First-principles data

According to r2SCAN meta-GGA, an O atom (bonded to 3 Ga; 3.51 Å from the defect) at an O vacancy holding one H (charge +1; as H on metal; the missing O was bonded to 3 Ga; nearest metals Ga at 2.0 Å, Ga at 2.0 Å, Ga at 2.2 Å, Ga at 3.1 Å and Ga at 3.3 Å) in Ga2O3 (amorphous) (remark: not checked against measurements; a learned potential made the glass; without the cell's charged background, about 0.2 eV higher per unit of positive charge; with the core hole its sign may differ) has an O 1s binding energy shift without final-state effects, relative to the O average in the defect-free film of 0.62 eV and a change in the atom's initial-state O 1s binding energy on introducing the defect of 0.40 eV.
According to r²SCAN+rVV10, ZrO2 in the tetragonal P42/nmc structure with Al replacing 6.25% of the cations and H replacing 3.12% of the anions (zero external stress, random alloy modelled by one Zr30Al2O62H2 SQS) (remark: this method missed its lab check) has a mean static k value at fixed strain of 40.4, a smallest principal value of εr^S (static) of 18.2, an intermediate principal value of the clamped static dielectric tensor of 41.3 and a largest principal static dielectric constant at fixed strain of 61.6.
At the HSE06 hybrid DFT level, V_O–2H complex near the interface of a-HfO2 on a-Al2O3 (distance from interface 1 into the amorphous Al2O3: 0.1 Å) (remark: one site in one model; a metastable level; the passivant doesn't stay bonded at the defect; includes a wider rearrangement of the stack; this method missed its lab check) shows a thermodynamic transition level ε(+4/+3) relative to the valence band maximum of amorphous HfO2 of 4.91 eV and a thermodynamic transition level ε(+3/+2) relative to the valence band maximum of amorphous HfO2 of 1.51 eV.
According to DFT (PBEsol), randomly placed B atoms on Si sites in CoSi (space group P213) (6.2 per 100 lattice sites, or 12% of the Si sites, begun with parallel moments) has a density of 6.87 g/cm³ and a ΔV/V0 vs. the defect-free crystal with equal site count (uncertainty ≥ 0.5 percentage points) of -2.9 %.
At the HSE06 hybrid DFT level, a Zn substitutional on Sn in rutile SnO2 (space group #136) (charge +1, spin 3/2, about Cs symmetry, nucleus: Sn with 6 O at 2.01 to 2.15 Å, 2.15 Å from the atom with the most spin, mean of 2 alike) (remark: a lower, rearranged state exists) shows a ∫(ρ↑ − ρ↓) dV over the atom's Voronoi cell of -0.006 electrons, a s contribution to the site's PAW-sphere spin magnetisation of -0.004 electrons, a Np↑ − Np↓ in the atom's PAW sphere of -0.007 electrons, an atomic d spin population ρd (PAW sphere) of -0.002 electrons and a f-projected spin magnetization within the atom's PAW sphere of 0.001 electrons.
According to r2SCAN meta-GGA, an O atom (bonded to 1 Ga and 2 Zn; 2.83 Å from the defect) at an O vacancy holding one H (charge +1; as H on metal; the missing O was bonded to 3 Ga; nearest metals Ga at 1.8 Å, Ga at 1.8 Å, Ga at 3.3 Å, Ga at 3.4 Å and Ga at 3.4 Å) in a-InGaZnO (In:Ga:Zn = 1:3:2) (remark: such values missed their lab check; a learned potential made the glass) has an oxygen-17 quadrupolar coupling C_Q of 3.29 MHz and an EFG asymmetry parameter η of 0.81.
According to RPBE//r²SCAN+rVV10, the reaction O(g) → O(surface) on ZrN(100) slab, initially bare, with O surface coverage of 9.5 atoms per square nanometre (surface unit cell of 0.84 nm²) (remark: not checked against measurements; a rebuilt layer, which a real surface needn't reach; the slab may be too thin) has a coverage-averaged reaction energy, 0 → this coverage of -6.48 eV.
According to a collision-limit estimate on ωB97M(2)//PBE0-D3(BJ), the gas-phase reaction LaCp2(OEt) → LaCp2 + OEt (remark: not checked against measurements) has an upper bound on log10(k∞/s⁻¹) at 200 °C of -32.5, an upper bound on log10(k∞/s⁻¹) at 300 °C of -23.4 and an upper bound on log10(k∞/s⁻¹) at 400 °C of -17.0.
At the r²SCAN+rVV10 level, the reaction Si-Si + CH3OH → Si-OCH3 + H-Si of one molecule with one Si-Si bond in hydrogenated amorphous silicon, with 10% H (modelled as H12Si108) (mean over 3 typical bonds) (remark: barely checked against measurements; a learned potential made the glass; some cells of the glass have a lower form; probably about 0.2 eV too low, to judge by coupled cluster on molecules; many such bonds gave no path; at some sites the attacked bond doesn't fully break; at some sites a higher saddle may lie on the way) shows a saddle-point energy (isolated molecule + pristine glass taken as zero) of 2.81 eV.
According to r2SCAN meta-GGA, Lu-doped In2O3 (Ia-3, 4.8×10²⁰ cm⁻³, 1.56% of In sites substituted) (neutral dopant in a periodic supercell, site coordinated by 6 O, undoped r2SCAN lattice parameters, site symmetry 2, without SOC) (remark: not checked against measurements; another form is close in energy, and other methods may prefer it) has an Ω_cell × rms electron–dopant matrix element Mkk′ for k and k′ 0.54 Å⁻¹ apart at 0.99 eV from the band edge of 53 eV Å³.
At the r²SCAN+rVV10 level, a loss peak (mostly the O-H stretch of OH bonded to Hf and Si) in the infrared difference spectrum (after less before, reacting groups only, field normal to the surface, 20 cm-1 line width) of the step O-Hf(OMe)3* + H2O → O-Hf(OH)(OMe)2* + MeOH (earlier: Hf(OMe)4 monomer binds at O-H and loses OMe as MeOH) on (101) surface of α-cristobalite SiO2 with 4.9 Q³ silanols/nm² (1.6 nm² supercell) (remark: such values missed their lab check in r2SCAN+rVV10; the product may have lower forms) shows a band position (harmonic approximation) of 3681 cm⁻¹.
According to r²SCAN with HSE06 band edges, a Re substitutional on Al in zinc-blende AlP (space group #216) has a most positive stable charge state of 2 e and a lowest stable charge state q of 0.00 e.